{"compound": "pair of neutral Ar and Hf atoms in vacuum", "system": "lowest electronic state found, spin-unrestricted", "method": "scalar-relativistic LDA", "remark": "unlike r2SCAN's", "N↑ − N↓ at 1.5 Å separation": 2}
{"compound": "pair of neutral B and Nb atoms in vacuum", "system": "lowest electronic state found, spin-unrestricted", "method": "scalar-relativistic MP2", "remark": "unlike r2SCAN's", "N↑ − N↓ at 0.7 Å separation": 2, "N↑ − N↓ at 0.8 Å separation": 2, "N↑ − N↓ at 0.9 Å separation": 2, "N↑ − N↓ at 1.2 Å separation": 0.00, "N↑ − N↓ at 1.3 Å separation": 0.00, "N↑ − N↓ at 1.4 Å separation": 0.00}
{"compound": "an isolated pair of neutral Hg atoms", "system": "lowest electronic state found, spin-unrestricted", "method": "scalar-relativistic PBE0", "remark": "unlike r2SCAN's", "N↑ − N↓ at 0.5 Å separation": 2}
{"compound": "pair of neutral P and Ti atoms in vacuum", "system": "lowest electronic state found, spin-unrestricted", "method": "scalar-relativistic CCSD(T)", "remark": "unlike r2SCAN's", "N↑ − N↓ at 1.3 Å separation": 1, "N↑ − N↓ at 1.4 Å separation": 1, "N↑ − N↓ at 1.5 Å separation": 1}
{"compound": "pair of neutral B and Rh atoms in vacuum", "system": "lowest electronic state found, spin-unrestricted", "method": "scalar-relativistic PBE0", "remark": "unlike r2SCAN's", "N↑ − N↓ at 0.2 Å separation": 0.00}
{"compound": "an isolated pair of neutral Co and Y atoms", "system": "lowest electronic state found, spin-unrestricted", "method": "scalar-relativistic Hartree-Fock", "remark": "unlike r2SCAN's", "N↑ − N↓ at 1.8 Å separation": 2, "N↑ − N↓ at 2 Å separation": 2}
{"compound": "neutral Ba atom interacting with a second neutral Ba atom in vacuum", "system": "lowest electronic state found, spin-unrestricted", "method": "scalar-relativistic r2SCAN", "N↑ − N↓ at 0.4 Å separation": 2, "N↑ − N↓ at 0.45 Å separation": 2, "N↑ − N↓ at 0.5 Å separation": 0.00, "N↑ − N↓ at 0.6 Å separation": 0.00, "N↑ − N↓ at 0.8 Å separation": 4, "N↑ − N↓ at 0.9 Å separation": 2}
{"compound": "an isolated pair of neutral Cl and Mo atoms", "system": "lowest electronic state found, spin-unrestricted", "method": "scalar-relativistic CCSD(T)", "remark": "unlike r2SCAN's", "N↑ − N↓ at 0.4 Å separation": 1, "N↑ − N↓ at 0.45 Å separation": 1, "N↑ − N↓ at 1.4 Å separation": 1, "N↑ − N↓ at 1.5 Å separation": 3, "N↑ − N↓ at 1.6 Å separation": 3}
{"compound": "pair of neutral Cs and Pt atoms in vacuum", "system": "lowest electronic state found, spin-unrestricted", "method": "scalar-relativistic r2SCAN", "N↑ − N↓ at 1 Å separation": 1, "N↑ − N↓ at 1.1 Å separation": 1, "N↑ − N↓ at 1.2 Å separation": 1, "N↑ − N↓ at 1.3 Å separation": 1, "N↑ − N↓ at 1.4 Å separation": 1, "N↑ − N↓ at 1.5 Å separation": 1}
{"compound": "pair of neutral Si and In atoms in vacuum", "system": "lowest electronic state found, spin-unrestricted", "method": "scalar-relativistic Hartree-Fock", "remark": "unlike r2SCAN's", "N↑ − N↓ at 0.3 Å separation": 1, "N↑ − N↓ at 1.8 Å separation": 3}
{"compound": "pair of neutral Cr and Xe atoms in vacuum", "system": "lowest electronic state found, spin-unrestricted", "method": "scalar-relativistic r2SCAN", "N↑ − N↓ at 1.3 Å separation": 4, "N↑ − N↓ at 1.4 Å separation": 4, "N↑ − N↓ at 1.5 Å separation": 4, "N↑ − N↓ at 1.6 Å separation": 4, "N↑ − N↓ at 1.8 Å separation": 4, "N↑ − N↓ at 2 Å separation": 6}
{"compound": "pair of neutral Ag and Ta atoms in vacuum", "system": "lowest electronic state found, spin-unrestricted", "method": "scalar-relativistic ωB97M-V", "remark": "unlike r2SCAN's", "N↑ − N↓ at 0.7 Å separation": 4}
{"compound": "pair of neutral H and Al atoms in vacuum", "system": "lowest electronic state found, spin-unrestricted", "method": "scalar-relativistic r2SCAN", "N↑ − N↓ at 1.2 Å separation": 0.00, "N↑ − N↓ at 1.3 Å separation": 0.00}
{"compound": "pair of neutral Co and Ge atoms in vacuum", "system": "lowest electronic state found, spin-unrestricted", "method": "scalar-relativistic r2SCAN", "N↑ − N↓ at 1.2 Å separation": 1, "N↑ − N↓ at 1.3 Å separation": 1, "N↑ − N↓ at 1.4 Å separation": 1, "N↑ − N↓ at 1.5 Å separation": 1, "N↑ − N↓ at 1.6 Å separation": 1}
{"compound": "pair of neutral Rh and Tl atoms in vacuum", "system": "lowest electronic state found, spin-unrestricted", "method": "scalar-relativistic Hartree-Fock", "remark": "unlike r2SCAN's", "N↑ − N↓ at 0.5 Å separation": 2, "N↑ − N↓ at 1.1 Å separation": 4, "N↑ − N↓ at 1.2 Å separation": 4, "N↑ − N↓ at 1.3 Å separation": 2, "N↑ − N↓ at 1.4 Å separation": 2, "N↑ − N↓ at 1.6 Å separation": 2}
{"compound": "pair of neutral Zr and Mo atoms in vacuum", "system": "lowest electronic state found, spin-unrestricted", "method": "scalar-relativistic ωB97M-V", "remark": "unlike r2SCAN's", "N↑ − N↓ at 0.4 Å separation": 2}